First-principles data

[r2SCAN+D3(BJ)] AgBSe2 (space group #2), two-dimensional crystal, 1L nanosheet: IP = 5.82 eV
[rev-vdW-DF2] TiSn2Pt2Se10 (space group #12), two-dimensional crystal, 2-layer: IP = 5.60 eV
[r2SCAN+SOC] (001)-oriented Cs2PdH2 surface (space group #58), 16.3 Å slab: IP = 2.89 eV
[OFR2] P2S3 (space group Pmn21), sheet, 1 layer: IP = 6.07 eV
[DFT-LDA] (010)-oriented Al5NAs4 surface (space group #8), 5.8 Å slab: IP = 5.33 eV
[HSE03] HfZrS2Se2 (space group C2/m), sheet, 1 layer: IP = 6.39 eV
[r2SCAN meta-GGA] (110)-oriented BeGeSb2 surface (space group #122), 10.3 Å slab: IP = 4.80 eV
[MVS] SbBO3 (space group P-1), sheet, 4 layers: IP = 6.18 eV